Computed values

A Zr atom (bonded to 4 N, and to 2 O of the surface) of intact adsorbed Zr(NMe2)4 on bare monoclinic ZrO2(-111) (coverage 0.75 per nm²) was studied in r2SCAN ΔSCF on r2SCAN+rVV10 geometries (remark: its lab check passed, but had no case like this; at best metastable, as a reacted form is lower; less sure for a transition metal in a compound), where its Zr 3d5/2 BE shift from the substrate signal equals -1.08 eV, its initial-state Zr 3d5/2 chemical shift referenced to the substrate signal equals -1.04 eV and its screening component of the substrate-referenced zirconium 3d5/2 binding-energy shift equals -0.04 eV. Within G0W0@ωB97X-D3(BJ)//ωB97X-D3(BJ), gaseous VOF (name: fluorooxovanadium) (remark: not checked against measurements) is found to have an electron binding energy of occupied level 1, numbered downward from the highest with degenerate levels taken together of 9.3 eV, an electron binding energy of occupied level 2, numbered downward from the highest with degenerate levels taken together of 12.0 eV, an electron binding energy of occupied level 3, numbered downward from the highest with degenerate levels taken together of 12.3 eV, an electron binding energy of occupied level 4, numbered downward from the highest with degenerate levels taken together of 14.0 eV, an electron binding energy of occupied level 5, numbered downward from the highest with degenerate levels taken together of 14.9 eV and an electron binding energy of occupied level 6, numbered downward from the highest with degenerate levels taken together of 27.6 eV. An ordered monolayer of the phosphonic acid C11H26NO3P (R-PO(OH)2 → RPO3H* + ½ H2, R = 11-aminoundecyl) on (111) face of bare platinum (molecular coverage 5 nm⁻², 1 per periodic cell) was studied in rev-vdW-DF2 (remark: this kind of calculation missed its lab check; such changes were mostly too negative; includes a rearrangement of the surface), where its coating-induced work function change equals -3.25 eV. An ordered monolayer of the phosphonic acid C12H24F3O3P (R-PO(OH)2 → RPO3H* + H*, R = 12,12,12-trifluorododecyl, H* on a surface anion) on clean rutile SnO2(110) slab (molecular coverage 2.33 nm⁻², 1 per periodic cell) was studied in optB88-vdW on rev-vdW-DF2 geometries (remark: not checked against measurements; sensitive to the slab's thickness; protons moved, so the layer isn't quite the equation's product), where its reaction energy per molecule relative to the uncoated surface and gas-phase molecules (negative = favorable) equals -5.13 eV. The etch step *AlF2 + *O + HF(g) + H2O(g) → *AlF2-F + *O-H + H2O(g) (HF splitting its H-F bond over AlF2 and O, with H2O as the proton's relay) on fluorinated alpha-phase Al2O3(0001) carrying 5.1 on-top F and 5.1 bridging F per nm² (in-plane cell area of 1.37 nm²) was studied in RPBE//r2SCAN+rVV10 (remark: not checked against measurements), where its overall reaction energy at the best site identified (reactants and products both separated) equals -0.28 eV. Within transition-state theory with Eckart tunneling on PW6B95-D3(BJ)//ωB97X-D3(BJ) (ωB97X-V for some structures), the vapor-phase ligand metathesis of MoF5 with SiH2Cl2 giving MoHF4 and SiHCl2F (remark: not checked against measurements) is found to have a log10 rate constant (cm3 molecule-1 s-1, 100 °C, high-P limit) of -20.1, a log10 rate constant (cm3 molecule-1 s-1, 200 °C, high-P limit) of -19.1, a log10 rate constant (cm3 molecule-1 s-1, 300 °C, high-P limit) of -18.4 and a log10 rate constant (cm3 molecule-1 s-1, 400 °C, high-P limit) of -17.9. Within r2SCAN+rVV10, the reaction La(Me2amd)* + 2 Cl* → La vacancy + LaCl2(Me2amd)(g) (Me2amd = N,N'-dimethylacetamidinate) at a top La atom (originally bonded to 8 Cl) on (10-10) LaCl3 (cell area 1.96 nm²) (remark: not checked against measurements) is found to have an etch product desorption energy of 4.56 eV. gas-phase decomplexation of tetrahydrofuran from SbCl3(thf) (thf: tetrahydrofuran) was studied in B2GP-PLYP-D3(BJ)//ωB97X-D3(BJ) (remark: not checked against measurements), where its bond dissociation energy D_0 equals 0.49 eV. An O atom (bonded to 2 Si at 1.59 to 1.71 Å with an angle of 144°; 3.0 Å from the defect's centre; 1.6 Å into the amorphous SiO2 from the interface) at a regular Si-Si bond with added N (charge -1; 1.0 Å into the Si from the interface) in a stack of nitrided Si(001)/SiO2 stack was studied in HSE06 ΔSCF (remark: atoms' shifts narrowly missed their lab check; one small model of the interface), where its O 1s core-level shift (CLS) referenced to the same atom in the defect-free cell equals -1.64 eV. An Al atom (bonded to 4 O at 1.74 to 1.83 Å; 2.7 Å from the defect's centre; 2.7 Å into the amorphous Al2O3 from the interface) at an O vacancy with added 2 H (charge +4; 0.4 Å into the amorphous Al2O3 from the interface) in a stack of a-Al2O3/a-InGa3Zn2O8 stack was studied in HSE06 ΔSCF (remark: atoms' shifts narrowly missed their lab check; one small model of the interface; includes a wider rearrangement of the stack; an unsure alignment; the passivant doesn't stay bonded at the defect; the frozen core made Al's shifts 12% off in test molecules), where its Al 2p core-level shift (CLS) referenced to the same atom in the defect-free cell equals 1.66 eV. an m-Hf0.5Zr0.5O2 (-111) slab in vacuum (P21/c, 6 cation layers) (Hf and Zr in alternate planes, bare, doped with 1 Ta for Hf and 1 N for O per 44 Å² cell, dopants in the middle layers) was studied in r2SCAN+rVV10 (remark: not checked against measurements), where its ECN_av(Ta) equals 6.2, its mean tantalum bond length ⟨d⟩ equals 2.053 Å, its average net Bader charge per Ta atom equals 2.88 e, its mean N–cation coordination number equals 4, its mean nitrogen bond length ⟨d⟩ equals 2.160 Å and its average net Bader charge per N atom equals -1.63 e. Within LAK + Landauer transport, Ag-decorated Σ3 (112)[1-10] coherent twin boundary of bcc W (substitutional at W site, 2.71 solute atoms/nm²) (remark: the same calculation in r2SCAN missed its lab check on pure metals' clean boundaries; may not be converged) is found to have a ΔγGB (specific resistance change from the clean GB) of 0.54 fΩ m², a RA of 1.64 fΩ m², a R̄ of 54.6 % and a ballistic Landauer conductance per unit area of 0.3321 ×10¹⁵ S/m².